Calculations on C8O4Se2 in Pca21, no. 29 with r²SCAN+D3(BJ) yield a mean electron mass of 2.72 m_e.